DFT results

compound & symmetry & case & functional & theoretical smallest direct gap [eV] & experimental value \\
\hline
In₂AlAs₃ & Imm2 & - & HSE03 & 0.993 & - \\
ZrHfO₄ & P4̄m2 & - & LDA & 4.326 & - \\
GeSiO₄ & Cmmm & (001) biaxial strain, ε = +1.5% & PBE0@PBE & 5.608 & - \\
beta-GaN & - & - & HSE06 & 2.590 & band gap 3.23 eV (β, 300 K, direct) \\
GaAlN2 & P3m1 & +1% biaxial strain in the (0001) plane & HSE06 & 4.051 & - \\
Mo3S4Se2 & - & sheet & HSE06@PBE & 2.242 & - \\
Ga₂AlBN₄ & Cm & - & PBEsol & 2.810 & - \\
Sn₄S₅Se₃ & - & nanosheet & HSEsol & 1.753 & - \\